Calculated properties

Q: What does PBEsol ΔSCF on r2SCAN+rVV10 geometries give for a C atom (in C4H12NO3Si; bonded to 2 H, N and C; one of 2 alike) of the adsorbed product of the step O-SiH2(NEt2)* + O3 → O-SiH(NEt2)(OOOH)* (earlier: SiH2(NEt2)2 binds at O-H and loses NEt2 as HNEt2) on hydroxylated α-cristobalite SiO2(101) (single silanols, 4.9 OH/nm²) (adsorption density 0.61 nm⁻²) (remark: its lab check passed, but had no case like this; the product may have lower forms)?
A: The E_B(C 1s) (adsorbate-free surface E_vac = 0, calibrated to one experimental line) is 291.14 eV.

Task: estimate the HSE06 ΔSCF on r2SCAN+rVV10 geometries result for a C atom (in a molecule with no bond to the surface; bonded to 3 H and C; one of 3 alike) of intact adsorbed (2,4-dimethylpentadienyl)(ethylcyclopentadienyl)ruthenium on hydroxylated alpha-phase Al2O3 (0001) with 15.3 × 10¹⁴ bridging OH groups per cm² (adsorption density 0.73 nm⁻²) (remark: its lab check passed, but had no case like this).
Answer: E_B(C 1s) (adsorbate-free surface E_vac = 0, calibrated to one experimental line) 289.62 eV

Task: estimate the r2SCAN ΔSCF on r2SCAN+rVV10 geometries result for a C atom (in C2H6In; bonded to 3 H and In; one of 2 alike) of the adsorbed product of the step O-H* + InMe3 → O-InMe2* + CH4 on hydroxylated wurtzite ZnO(10-10), with 3.0 terminal OH, 3.0 bridging OH and 3.0 H2O per nm² of surface (adsorption density 0.75 nm⁻²) (remark: its lab check passed, but had no case like this; the product may have lower forms).
Answer: E_B(C 1s) (adsorbate-free surface E_vac = 0, calibrated to one experimental line) 288.66 eV

Task: estimate the r2SCAN ΔSCF on r2SCAN+rVV10 geometries result for a C atom (in a molecule with no bond to the surface; bonded to 2 H, C and Al; one of 3 alike) of intact adsorbed AlEt3 on ruthenium (0001) bearing a complete H adlayer in the fcc positions (adsorption density 0.99 nm⁻²) (remark: its lab check passed, but had no case like this).
Answer: BE(C 1s) relative to the Fermi edge with single-line experimental calibration 282.78 eV